DFT results

At the CHGNet 0.3.0 (machine-learned potential) level, the BaMoS3 (10-10) surface (space group P6_3/mmc) (11.5 Å thick) shows a surface energy γ of 0.08 J m-2.

At the PBE level, the FeNiGeSi (100) surface (space group P2_1) (9.1 Å thick) (remark: doubtful) shows a surface energy γ of 1.18 J m-2.

According to rigid-ion Morse (force field), the Mg2ZnO3 (010) surface (space group Immm) (8.6 Å thick) has a surface energy γ of 1.07 J m-2.

At the LDA level, the Pd2GeSi (001) surface (space group P2_1/m) (18.9 Å thick) (remark: doubtful: it includes the strain energy of another functional's geometry) shows a surface energy γ of 1.47 J m-2.

At the r2SCAN+D4 level, the In2GaAs2Sb (11-20) surface (space group P3m1) (4.3 Å thick) (remark: doubtful: it includes the strain energy of another functional's geometry) shows a surface energy γ of 0.46 J m-2.

According to MACE-MPA-0 (machine-learned potential), the (10-10) face of rhodium monoboride (RhB) (space group P6_3/mmc) (8.7 Å thick) has a surface energy γ of 2.63 J m-2.

According to PW91, the GeSc2Se2Te2 (010) surface (space group Imm2) (8.5 Å thick) (remark: doubtful: it includes the strain energy of another functional's geometry) has a surface energy γ of 0.24 J m-2.

At the PBEsol level, the TiMoN (110) surface (space group I4_1md) (7.4 Å thick) shows a surface energy γ of 2.97 J m-2.

According to PBEsol, the Sn3SSe2 (10-10) surface (space group P-3m1) (14.4 Å thick) has a surface energy γ of 0.38 J m-2.

At the PBE level, the MgCdZnTe3 (11-20) surface (space group P3m1) (9.1 Å thick) shows a surface energy γ of 0.22 J m-2.

According to PET-MAD-S 1.6 (machine-learned potential), the CdIn (010) surface (space group Cmmm) (11.8 Å thick) has a surface energy γ of 0.47 J m-2.

At the PET-OMAD-S (machine-learned potential) level, the (11-20) face of silver cobalt oxide (AgCoO2) (space group R-3m) (5.7 Å thick) shows a surface energy γ of 1.53 J m-2.

According to PBEsol, the (100) surface of CoNiSi4 (space group P4/nmm) (7.5 Å film) has a surface energy γ of 1.74 J m-2.

At the PET-OMat-S (machine-learned potential) level, the (001) face of ferrite (iron) (9.9 Å thick) shows a surface energy γ of 2.67 J m-2. Experimentally, Fe (δ, Im-3m) has a mean surface energy of 2.08 J/m² (at the melting point).

At the PBE level, the PtSn4 (001) surface (space group Ccce) (13.1 Å thick) shows a surface energy γ of 0.59 J m-2.

At the MEAM (force field) level, the beta-cobalt aluminide (110) surface (10.0 Å thick) shows a surface energy γ of 1.77 J m-2.

According to PBE, the PtPdGe2 (100) surface (space group Pmn2_1) (5.5 Å thick) has a surface energy γ of 1.09 J m-2.

According to PBE, the TiNbC2 (11-20) surface (space group R-3m) (9.3 Å thick) (remark: doubtful: it includes the strain energy of another functional's geometry) has a surface energy γ of 3.43 J m-2.

At the rev-vdW-DF2 level, the (001) face of wulfenite (lead molybdate) (15.4 Å thick) (remark: doubtful: it includes the strain energy of another functional's geometry) shows a surface energy γ of 0.42 J m-2.

At the MACE-MPA-0 (machine-learned potential) level, the (010) surface of NaLiY2Se4 (space group C2/m) (8.1 Å film) shows a surface energy γ of 0.67 J m-2.

At the PBE level, the (11-20) surface of HfNbCN (space group P3m1) (7.7 Å film) (remark: doubtful: it includes the strain energy of another functional's geometry) shows a surface energy γ of 3.15 J m-2.

At the r2SCAN level, the YTh3 (111) surface (space group Pm-3m) (5.7 Å thick) shows a surface energy γ of 1.01 J m-2.

According to LAK, the InGaS2 (100) surface (space group Pmn2_1) (5.7 Å thick) (remark: doubtful: it includes the strain energy of another functional's geometry) has a surface energy γ of 0.69 J m-2.

According to PBEsol, the rock-salt hafnium nitride (001) surface (6.7 Å thick) has a surface energy γ of 1.70 J m-2.